Ca3Co4As4 (I-43m, #217) by DFT-r2SCAN -> unscreened plasma frequency 2.16 eV, Fermi velocity vF (rms) 3.09 ×10⁵ m/s, ρ0 × λ 33.0 ×10⁻¹⁶ Ω m²
MnRu2 (Cm, #8) by DFT-r2SCAN -> unscreened plasma frequency 3.45 eV, Fermi velocity vF (rms) 2.95 ×10⁵ m/s, ρ0 × λ 13.4 ×10⁻¹⁶ Ω m², lowest free-carrier plasma energy 2.58 eV, maximum plasma energy ħω_p 4.24 eV, ρλ along the most favorable axis 9.36 ×10⁻¹⁶ Ω m²